First-principles data

LDA predicts that V(Cl)[0] in RbMgCl3 in Pm-3m (40-atom cell, chemical potentials of the pure elements) (remark: doubtful: it includes the strain energy of another functional's geometry) has a ΔEf of 4.65 eV.

PBEsol predicts that Mo(Si) in Mg2SiO4 in Cmc21 (1 of 6 replaced) (remark: doubtful) has a calculated widest DOS gap near the Fermi level EF of 1.583 eV. As measured, undoped Mg2SiO4 (forsterite, Pnma) has an optical gap of 7.5 eV (single crystal, onset of absorption, possibly excitonic, band gap may be higher, optical transmission).

PBEsol gives V(S)[0] (site 3 of 7) in MgZn7S7Te in P1 (32-atom cell, chemical potentials of the pure elements) a ΔEf of 3.59 eV.

r2SCAN gives V(Mn)[0] (site 1 of 4) in Ti3Mn8Al in P3m1 (36-atom cell, chemical potentials of the pure elements) (remark: doubtful: the cells may be in different spin or electronic states, so their differences needn't come from the stated change) a ΔEf of 0.85 eV.

PBEsol gives Al(Si)[0] in Co2Al3Si in Fd-3m (24-atom cell, chemical potentials of the pure elements) a ΔEf of 0.33 eV.

mBEEF gives a Fe3As(10-10) slab in P63/mmc (8.7 Å thick) a total magnetic moment per atom of 1.94 Bohr magnetons per atom.

r2SCAN gives P substituting for S (3-fold site) in CoS2Cl2 in C2/m (1 in 12) a lattice parameter a of 5.860 Å, a unit-cell parameter b of 10.19 Å, a cell length c of 7.444 Å, an average distance from the dopant site to its 3 nearest neighbors of 2.136 Å and a relative variation of the volume per atom of 0.455 %.

r2SCAN predicts that Pb(Cd)[0] in K2CdPbO4 in P2/m (32-atom cell, chemical potentials of the pure elements) has a ΔEf of 0.94 eV.

PBEsol predicts that W(Mo) in V5MoFe2 in I4/mmm (1 of 4 replaced) has a ΔE_sub of 0.21 eV.

r2SCAN predicts that a TaNb2Mo5(1 0 0) slab in I4/mmm (9.0 Å thick) has a work function φ of 4.47 eV.

PBEsol+DMFT gives Ta3NbCo8 in P-4m2 a largest paramagnetic-state d-shell local moment at long times of 0.276 μ_B and a maximum equal-time d-shell moment of 1.755 μ_B.

mBEEF predicts that a HfCrRuAl(1 1 0) slab in F-43m (19.8 Å thick) has a maximum local spin moment of 3.573 μ_B.

PBEsol gives Ba2Nb2O7 in C2/m a K0 of 53 GPa.

r2SCAN-L gives Zr2TiS4Se2 in Cm (remark: doubtful: it includes the strain energy of another functional's geometry) a formation enthalpy of -1.56 eV/atom.

HSE06 predicts that Hf2ZrCoCu2Al3 in Amm2 has a density of states within about 0.2 eV of the Fermi energy of 0.487 states/eV per atom.

r2SCAN gives Te(i)[0] in Cd4ZnSe4Te in Cm (30 atoms/cell) a maximum host-atom displacement of 1.461 Å.

r2SCAN gives Ag2In4AsPTe4 in C222 a Debye temperature derived from elastic moduli of 187.0 K.

LDA predicts that Mn(As)[0] in CsMnAs in P4/nmm (24 atoms/cell) (remark: doubtful: this method may have relaxed the cell to another structure than the given one) has a density of states within about 0.4 eV of the Fermi energy of 0.718 states/eV per atom.

LDA gives a Ga3NP2(0 1 0) slab in Imm2 (5.5 Å thick) an E_vac − E_CBM of 5.23 eV.

PBEsol gives In(Al)[0] (site 2 of 2) in In5Al3N8 in Pm (32-atom cell, chemical potentials of the pure elements) a ΔEf of 3.21 eV.

HSE06 predicts that the (110) surface of PbSn2S2Se in Cmc21 (5.7 Å film) has a calculated band gap Eg of 2.33 eV.

HSE06 predicts that a Co2PtNiCu4(11-20) slab in P3m1 (5.1 Å thick) (remark: doubtful: it includes the strain energy of another functional's geometry) has a surface energy γ of 1.58 J/m2.

LDA predicts that Sb(Al)[0] (next to 3 As and 1 Sb) in Ga5Al2As4Sb3 in P1 (42 atoms/cell) (remark: doubtful) has a total spin magnetic moment of the cell of 0.294 μ_B and a maximum local spin moment of 0.076 μ_B.

PBEsol gives BaBr2F8 in I-4 a lattice parameter a of 9.747 Å and a cell length c of 8.009 Å.

r2SCAN+rVV10 gives a neutral Ti-on-Mo antisite (site 2 of 3) in TiMo3Te8 in Pmm2 (24-atom cell, from the pure elements) a ΔEf of -0.64 eV.

HISS gives a hexagonal LaH3O3(0001) slab (5.7 Å thick) a valence band maximum below the vacuum level of 7.10 eV.

HSE06 predicts that an In2PAs(0 1 0) slab in Cm (8.5 Å thick) has a calculated band gap Eg of 1.69 eV.

SCAN+rVV10 gives In(Mg) in MgLa5Sc2 in I4mm (1 of 4 replaced) (remark: doubtful: it includes the strain energy of another functional's geometry) a ΔE_sub of -1.11 eV.

PBEsol gives the (100) surface of Ba2Sc2Sb2P in I4/mmm (4.9 Å film) a density of states within about 0.2 eV of the Fermi energy of 1.131 states/eV per atom.

PBEsol predicts that an Al2CS(1 1 0) slab in I-42d (7.1 Å thick) has a surface energy γ of 1.58 J/m2.

PBEsol predicts that a CdHgZn3Se5(1 0 0) slab in Imm2 (4.1 Å thick) has a surface energy γ of 0.28 J/m2.

PBEsol gives Pt(Ir) (next to 6 Hf, 4 Ir and 2 Mg) in MgHf5Ir6 in C2/m (1 of 12 replaced) a density of states within about 0.4 eV of the Fermi energy of 0.575 states/eV per atom.